Calculated properties

Calculations on the reaction MoO2Cl2 → MoO2Cl2* (in which the surface's O-Si bond parts) at a full inhibitor layer of (dimethylamino)trimethylsilane (bound by SiMe3(NMe2) → SiC3H9* + C2H6N*; 0.7 per nm²) on dried a-SiO₂ with strained, exposed Si sites and 1.4 free OH/nm² (1.45 nm² supercell, gas pressure 10 Pa) with transition-state theory on r2SCAN+rVV10 (remark: not checked against measurements; an unconfirmed saddle; one patch of a glass that a learned potential made; the slab has a lower form; with estimated vibrations) yield a Arrhenius activation energy of the reaction from the adsorbed state (400 °C) of 0.79 eV, a log10 of the prefactor of the reaction from the adsorbed state in s⁻¹ (400 °C) of 12.4, a log10 of the rate constant of the reaction from the adsorbed state in s⁻¹ (400 °C) of 6.5, a log10 of the reverse rate constant in s⁻¹ (400 °C) of 1.1 and a log10 of the forward rate per site in s⁻¹, ignoring the reverse reaction (400 °C) of -0.4.

With transition-state theory on ωB97M-V//r2SCAN+rVV10, we obtain for the reaction O-H* + Ti(NMe2)4 → O-Ti(NMe2)3* + HNMe2 (Ti(NMe2)4 = tetrakis(dimethylamido)titanium) on amorphous Al₂O₃ with 7.2 OH/nm² (1.11 nm² supercell, gas pressure 10 Pa) (remark: r2SCAN+rVV10 missed its lab check on sticking probabilities; one patch of a glass that a learned potential made; other bonds change too; the slab has a lower form) a Arrhenius activation energy of the reaction from the adsorbed state (250 °C) of 0.38 eV, a log10 of the rate constant of the reaction from the adsorbed state in s⁻¹ (250 °C) of 7.8, a log10 of the reverse rate constant in s⁻¹ (250 °C) of 10.8 and a log10 of the reaction probability per collision (250 °C) of -0.2.

With transition-state theory on rev-vdW-DF2//r2SCAN+rVV10, we obtain for the reaction [C4H7O]* + Ru(chd)(CO)3 → [C4H7O]Ru(chd)(CO)2* + CO (Ru(chd)(CO)3 = tricarbonyl(1,3-cyclohexadiene)ruthenium) at a full inhibitor layer of butanal (bound by butanal → C4H7O* + ½ H2; 5.6 per nm²) on TiN(100) (clean surface) (1.78 nm² supercell, gas pressure 10 Pa) (remark: not checked against measurements; from a constrained structure, not a true saddle; its electronic state is in doubt; with estimated vibrations) a Arrhenius activation energy of the reaction from the adsorbed state (250 °C) of 5.00 eV and a log10 of the rate constant of the reaction from the adsorbed state in s⁻¹ (250 °C) of -36.8.

With transition-state theory on optB88-vdW//r2SCAN+rVV10, we obtain for the reaction WCl5 → WCl4* + Cl* on amorphous HfO2 with 6.7 OH per nm² (1.19 nm² cell, gas at 10 Pa) (remark: r2SCAN+rVV10 missed its lab check on sticking probabilities; a higher saddle may lie on the way; includes a rearrangement of the surface; one patch of a glass that a learned potential made; other bonds change too) a Arrhenius activation energy of the reaction from the adsorbed state (250 °C) of 0.37 eV, a log10 of the rate constant of the reaction from the adsorbed state in s⁻¹ (250 °C) of 8.3 and a log10 of the forward rate per site in s⁻¹, ignoring the reverse reaction (250 °C) of 4.1.

Calculations on the reaction [C2H3O2]* + HfCpCl3 → Cl* + [C2H3O2]Hf(C5H5)Cl2* (HfCpCl3 = trichloro(cyclopentadienyl)hafnium) at a full inhibitor layer of acetic acid (bound by AcOH → C2H3O2* + ½ H2; 7.6 per nm²), less one molecule per cell, on bare Ru(0001) surface (1.57 nm² supercell, gas pressure 10 Pa) with transition-state theory on rev-vdW-DF2//r2SCAN+rVV10 (remark: not checked against measurements; with estimated vibrations) yield a Arrhenius activation energy of the reaction from the adsorbed state (250 °C) of 0.97 eV, a log10 of the rate constant of the reaction from the adsorbed state in s⁻¹ (250 °C) of 2.4, a log10 of the reverse rate constant in s⁻¹ (250 °C) of -4.4 and a log10 of the reaction probability per collision (250 °C) of -13.2.

Calculations on the reaction [C2H3O2]* + Mo(PhEt)2 → [C2H3O2]Mo(PhEt)* + PhEt (Mo(PhEt)2 = bis(ethylbenzene)molybdenum) at a full inhibitor layer of acetic acid (bound by AcOH → C2H3O2* + ½ H2; 7.4 per nm²) on bare W(110) surface (1.48 nm² supercell, gas pressure 10 Pa) with transition-state theory on optB88-vdW//r2SCAN+rVV10 (remark: not checked against measurements; from a constrained structure, not a true saddle; with estimated vibrations) yield a Arrhenius activation energy of the reaction from the adsorbed state (250 °C) of 1.74 eV, a log10 of the rate constant of the reaction from the adsorbed state in s⁻¹ (250 °C) of -5.1, a log10 of the reverse rate constant in s⁻¹ (250 °C) of 11.7 and a log10 of the reaction probability per collision (250 °C) of -15.7.

With transition-state theory on HSE06-D3(BJ)//r2SCAN+rVV10, we obtain for the reaction Ru(dmbd)(CO)3 → Ru(dmbd)(CO)2* + CO (Ru(dmbd)(CO)3 = tricarbonyl(2,3-dimethylbutadiene)ruthenium) at a full inhibitor layer of butanal (bound by butanal → C4H8O*; 0.9 per nm²) on amorphous Si₃N₄ with 4.3 NH₂ and 4.3 NH per 100 Å² of surface (1.16 nm² supercell, gas pressure 10 Pa) (remark: not checked against measurements; from a constrained structure, not a true saddle; its edge-sharing tetrahedra may be unusually reactive; one patch of a glass that a learned potential made; the constraint may raise the top; the slab has a lower form; the true top may be higher; with estimated vibrations) a Arrhenius activation energy of the reaction from the adsorbed state (250 °C) of 1.83 eV, a log10 of the rate constant of the reaction from the adsorbed state in s⁻¹ (250 °C) of -3.5 and a log10 of the reaction probability per collision (250 °C) of -14.8.

With transition-state theory on r2SCAN+rVV10, we obtain for the reaction CHO2* + H2O → HCOOH + OH* at a full inhibitor layer of HCOOH (bound by HCOOH → CHO2* + ½ H2; 6.7 per nm²) on bare Cu(111) (1.48 nm² cell, gas at 10 Pa) (remark: this method missed its lab check on layers' densities and losses; includes a rearrangement of the surface) a Arrhenius activation energy of the reaction from the adsorbed state (250 °C) of 0.39 eV, a log10 of the prefactor of the reaction from the adsorbed state in s⁻¹ (250 °C) of 13.3 and a log10 of the rate constant of the reaction from the adsorbed state in s⁻¹ (250 °C) of 9.5.

With transition-state theory on rev-vdW-DF2//r2SCAN+rVV10, we obtain for the reaction O-H* + HfCl4 → O-HfCl3* + HCl on amorphous InGaZnO₄ with 6.9 OH/nm² (1.16 nm² supercell, gas pressure 10 Pa) (remark: this method missed its lab check on sticking probabilities; includes a rearrangement of the surface; one patch of a glass that a learned potential made; the adsorbed molecule has a nearly broken bond; the slab has a lower form) a Arrhenius activation energy of the reaction from the adsorbed state (250 °C) of 1.27 eV and a log10 of the rate constant of the reaction from the adsorbed state in s⁻¹ (250 °C) of 0.6.

With transition-state theory on r2SCAN+rVV10, we obtain for the reaction Si-H* + Mo(NMe2)4 → Si-Mo(NMe2)3* + HNMe2 (Mo(NMe2)4 = tetrakis(dimethylamido)molybdenum) on H/Si(100)-(2×1) at one H per dimer atom (1.18 nm² supercell, gas pressure 10 Pa) (remark: this method missed its lab check on sticking probabilities; a higher saddle may lie on the way; an electron probably moves on adsorption) a Arrhenius activation energy of the reaction from the adsorbed state (250 °C) of 0.69 eV, a log10 of the prefactor of the reaction from the adsorbed state in s⁻¹ (250 °C) of 13.3 and a log10 of the rate constant of the reaction from the adsorbed state in s⁻¹ (250 °C) of 6.6.